Computed values

r2SCAN + defect scattering theory run on Al2Sc (Fd-3m), off-center Cl on Al's site (remark: not checked against measurements) finished: Δρ0/c in the dilute limit = 28.1 μΩ cm per at.%
ωB97X-D3(BJ) run on gas-phase oxidative addition Ru(PhEt) + H2O → RuH(PhEt)(OH), PhEt: ethylbenzene finished: r(O···H) in the product (cleaved bond) = 2.48 Å, Mayer bond order between the formerly bonded O and H atoms in the product = 0.02, interatomic distance R(Ru-O) of the newly created bond in the product = 1.92 Å, Ru-O Mayer BO (bond formed, product) = 0.91, interatomic distance R(Ru-H) of the newly created bond in the product = 1.61 Å, Ru-H Mayer BO (bond formed, product) = 0.93
scalar-relativistic Hartree-Fock run on Ge–Ru pair (neutral atoms, isolated), lowest electronic state found, head-on collision, by centre-of-mass energy (remark: not checked against measurements) finished: minimum internuclear distance at a collision energy of 1000 eV = 0.620 Å, minimum internuclear distance at a collision energy of 3000 eV = 0.4486 Å
r2SCAN with a full core hole run on amorphous In2O3, O atom (neighbours In at 2.10 Å (which has 5 O), In at 2.25 Å (6 O), In at 2.25 Å (6 O), In at 2.30 Å (6 O)), defect-free, quenched sample 1, 1 eV broadening, energy scale calibrated to ZnO's measured peak (remark: such values missed their lab check; a learned potential made the glass) finished: onset energy of the oxygen K-edge NEXAFS spectrum at the 0.25 Mb level = 531.60 eV, spectral centroid Ec of the oxygen K-edge absorption in the range 528 to 548 eV = 537.80 eV, 1st peak energy in O K-XANES (of 2 peaks) = 533.5 eV, position of the 2nd of 2 oxygen K-edge absorption peaks = 536.9 eV
r2SCAN+rVV10 run on amorphous HfSiO4, reaction Hf-O + HCl → Hf-Cl + H-O of one molecule with one Hf-O bond, at one 2.11 Å bond picked as typical, with the attacked Hf bonded to 6 O, and the leaving O to 1 Si and 2 Hf at angles of 92° and 135° to the bond, at the transition state (remark: a learned potential made the glass; the attacked bond doesn't fully break) finished: atoms-in-molecules (AIM) charge on the Hf undergoing attack = 2.68 e, QTAIM charge of the leaving O atom = -1.50 e, Bader charge of the molecule-derived Cl = -0.33 e, partial charge (Bader) on the transferred H = 0.35 e
rev-vdW-DF2//r2SCAN+rVV10 run on pristine Ru(0001), reaction Ru(tmm)(CO)3 → Ru(tmm)(CO)2* + CO* (Ru(tmm)(CO)3 = tricarbonyl(trimethylenemethane)ruthenium) at a full inhibitor layer of methanethiol (bound by MeSH → CH3S* + ½ H2; 6.3 per nm²), less one molecule per cell,, 1.57 nm² cell (remark: not checked against measurements; a spectator ligand has slipped on or left its metal; the inhibitors move aside, over an unknown barrier) finished: ΔEr for forming the adsorbed products from the non-interacting reactants = -1.35 eV
r2SCAN+rVV10 with HSE06 band edges run on aluminum antimonide, N_Sb center (remark: a charge may not be stable) finished: lowest thermodynamically stable charge state = -2 e
ωB97X-D3(BJ) run on gas-phase reaction NH3 + cyclo[NHSiH2NHSiH2] → NH2SiH2NHSiH2NH2, second reactant: a molecular model of a silazane ring of two Si; surface modeled: silicon nitride finished: r(H···N) in the product (cleaved bond) = 3.27 Å, Mayer bond order between the formerly bonded H and N atoms in the product = 0.00, interatomic distance R(H-N) of the newly created bond in the product = 1.01 Å, H-N Mayer BO (bond formed, product) = 0.95, interatomic distance R(Si-N) of the newly created bond in the product = 1.72 Å, Si-N Mayer BO (bond formed, product) = 1.15
ωB97M-V//r2SCAN+rVV10 run on dried a-SiO2 substrate with strained Si exposed at the surface and free OH at 1.4 groups/nm², reaction SiH3Cl → SiH3* + Cl* (opening one of the surface's Si-O bonds), 1.45 nm² cell (remark: r2SCAN+rVV10 missed its lab check on barriers; an unconfirmed saddle; one patch of a glass that a learned potential made; the slab has a lower form) finished: reaction barrier from the adsorbed state = 0.39 eV, saddle-point energy relative to the isolated reactants = -0.15 eV
ωB97M-V/SMD//B3LYP-D4 run on aqueous cleavage of the Si-H bond of Si(SiH3)(NH2)(OH)-H (a cluster model of silicon with nitrogen) by HF2⁻, 3 further explicit waters, etchant at 1 mol/L, associative path (remark: this method missed its lab check) finished: electronic energy of the entrance-channel complex relative to the separated-reactant asymptote = -44.7 kJ/mol, ΔE_elec of TS1 (Si-F formation) vs. separated reactants = -35.2 kJ/mol, electronic energy of the first intermediate (adduct) relative to the separated reactants = -96.5 kJ/mol, electronic energy of the second transition state relative to the separated reactants (Si-O forms and H transfer) = -24.4 kJ/mol, ΔE_elec of INT2 (adduct) vs. separated reactants = -57.2 kJ/mol, electronic energy of the third transition state relative to the separated reactants (Si-H breaks and H transfer) = -14.9 kJ/mol
scalar-relativistic r2SCAN run on an isolated pair of neutral Sb and Au atoms, lowest electronic state found finished: highest occupied one-electron energy level at an internuclear separation of 0.4 Å = -3.18 eV, highest occupied one-electron energy level at an internuclear separation of 0.45 Å = -5.87 eV, highest occupied one-electron energy level at an internuclear separation of 0.5 Å = -6.76 eV, highest occupied one-electron energy level at an internuclear separation of 0.6 Å = -2.69 eV, highest occupied one-electron energy level at an internuclear separation of 0.7 Å = -4.00 eV, highest occupied one-electron energy level at an internuclear separation of 0.8 Å = -5.08 eV
a collision-limit estimate on r2SCAN-D4//PBE0-D3(BJ) run on gas-phase reaction In(SiMe3)Cl2 → InCl2 + SiMe3 (remark: not checked against measurements) finished: log10 of the upper limit to the high-pressure-limit rate constant (s⁻¹) at 200 °C = -9.9, log10 of the upper limit to the high-pressure-limit rate constant (s⁻¹) at 300 °C = -4.9, log10 of the upper limit to the high-pressure-limit rate constant (s⁻¹) at 400 °C = -1.5
B3LYP-D4/C-PCM run on the first intermediate in the aqueous cleavage of the Si-Si bond of Si(OH)2-Si on an edge of a ten-atom cage cut from silicon and capped with H, as on a (100) face (a cluster model of silicon) by HF2⁻, 3 further explicit waters, etchant at 1 mol/L, associative path; at this point: adduct finished: interatomic distance r(Si-Si) for the bond to the departing group = 2.465 Å, Si–F bond distance (new bond) = 1.813 Å, angle of the new bond relative to the bond to the leaving group = 175 deg
ωB97X-D3(BJ) run on gaseous ScI2, name: scandium diiodide finished: harmonic vibrational frequency of mode 1 of 4 (ascending order) = 28 cm⁻¹, harmonic vibrational frequency of mode 2 of 4 (ascending order) = 31 cm⁻¹, harmonic vibrational frequency of mode 3 of 4 (ascending order) = 145 cm⁻¹, harmonic vibrational frequency of mode 4 of 4 (ascending order) = 349 cm⁻¹
r2SCAN ΔSCF on r2SCAN+rVV10 geometries run on Mo(110), with half a layer of O in threefold hollows (2×1), O atom (bonded to C, and to 2 Mo of the surface) of intact adsorbed tricarbonyl(1,3-cyclohexadiene)ruthenium, coverage 0.89 per nm² (remark: not checked against measurements; at best metastable, as a reacted form is lower) finished: core-level O 1s binding-energy shift (relative to O bonded to C in gaseous Ru(chd)(CO)3, after adding the adsorbate-free surface's work function) = -2.67 eV, initial-state part of the O 1s shift (relative to O bonded to C in gaseous Ru(chd)(CO)3, after adding the adsorbate-free surface's work function) = 0.36 eV, final-state (screening) part of the O 1s shift (relative to O bonded to C in gaseous Ru(chd)(CO)3, after adding the adsorbate-free surface's work function) = -3.03 eV
ωB97M-V//PBE0-D3(BJ) run on gas-phase reaction TeCl(OiPr) → TeCl + OiPr (remark: not checked against measurements; spin-orbit coupling is treated only roughly) finished: BDE_298 = 220.7 kJ/mol, Gibbs free energy change of the reaction at 298 K and 1 bar = 173 kJ/mol, Gibbs free energy change of the reaction at 500 K and 1 bar = 139 kJ/mol, Gibbs free energy change of the reaction at 700 K and 1 bar = 105 kJ/mol